Calculated properties

PET-OMat-S (machine-learned potential) gives a (11-20)-oriented surface of GaZr4PN2 (P-6m2, no. 187) (5.0 Å film) a surface energy of 1.67 J/m2.
GGA-PBEsol gives Mn substituting for In in GdInO3 (P63cm) (1 in 6) a net spin moment of the cell of 46 μB and a largest spin moment on one atom of 6.866 μB.
r²SCAN predicts that Sc12SbAsSe10 (C2/m) has a density of states within about 0.4 eV of the Fermi level of 0.574 states/eV per atom and an energy of mixing from Sc6AsSe5 and Sc6SbSe5 in the C2/m structure of 2.433 meV/atom.
LDA gives a (100)-oriented surface of Sn2Pb3Se2Te3 (C2/m, no. 12) (12.7 Å film) (remark: doubtful: it includes the strain energy of another functional's geometry) a surface energy of 0.52 J/m2.